Compound  Symmetry  System  measured  Theory  Result
IrPtSi2  Pmc21  -  -  rVV10  DOS within ~0.2 eV of E$_F$ 0.156 states/eV per atom
Y$_2$TiMoCSi$_2$  Cm  -  -  DFT-PBEsol  DOS within ~0.2 eV of E$_F$ 0.634 states/eV per atom
SnZn$_4$Se$_5$  I4/mmm  at 5 GPa  -  DFT-PBEsol  DOS within ~0.2 eV of E$_F$ 0.204 states/eV per atom
BaCu$_2$Ge  P6$_3$/mmc  -  -  DFT-PBEsol  DOS within ~0.2 eV of E$_F$ 0.408 states/eV per atom
Sr$_4$RhAg$_3$  R$\bar{3}$m  lattice fixed to that of Ca$_4$RhAg$_3$  -  DFT (r2SCAN)  DOS within ~0.2 eV of E$_F$ 0.492 states/eV per atom; G$_{VRH}$ 24.03 GPa; E$_{VRH}$ 64.89 GPa; C$_{11}$ 108.1 GPa; C$_{12}$ 58.91 GPa; C$_{13}$ 49.93 GPa
USn  R$\bar{3}$m  +0.8% axial strain in the [0001] direction  -  DFT-PBEsol  DOS within ~0.2 eV of E$_F$ 2.180 states/eV per atom; average electron speed at the Fermi level 2.380 10⁵ m/s; spin polarization P close to the Fermi level 55.72 %; largest single-site spin moment (m$_{max}$) 1.759 μB; E$_{strain}$ 0.819 meV atom⁻¹; σ (uniaxial, tension positive) 1.500 GPa
Ta$_4$VPd  Amm2  +3% axial strain in the [100] direction  -  rSCAN  DOS within ~0.2 eV of E$_F$ 0.918 states/eV per atom
Pd  Fm-3m  -  shear modulus 44.1 GPa (polycrystal, 293 K), Young's modulus 113 GPa (291 K), C11 227 GPa (fcc, 300 K), C12 176 GPa (cubic, single crystal, 298 K, adiabatic)  DFT-PBEsol  DOS within ~0.2 eV of E$_F$ 2.226 states/eV per atom; average electron speed at the Fermi level 2.979 10⁵ m/s; G$_{VRH}$ 52.87 GPa; E$_{VRH}$ 146.1 GPa; C$_{11}$ 245.5 GPa; C$_{12}$ 185.2 GPa